ordered PbS₀.₇₅Se₀.₂₅ [#42], Bi_Pb defect (next to 5 S and 1 Se), 1 out of 16 / SG4 / calculated gap between the highest occupied and lowest unoccupied levels 0.000 eV
Mo3B2 [P4/mbm], As substituting for Mo (6-fold site), 1 in 18 / PET-OMat-S (machine-learned potential) / substitution energy E_sub 3.09 eV
Ni₂Cu₂Al₃ [#160] / PET-OMat-S (machine-learned potential) / VRH shear modulus G 47.41 GPa / polycrystalline Young's modulus (Hill) 125.9 GPa / elastic stiffness c11 171.4 GPa / elastic stiffness c12 94.52 GPa / elastic stiffness c13 81.90 GPa / elastic stiffness c33 248.3 GPa
β-gallium sesquiselenide, Mo_Ga defect (site 1 of 2), 1 out of 12 / LDA / net spin magnetization integrated over the cell 1 μ_B / maximum spin magnetic moment on a single atom 0.710 μ_B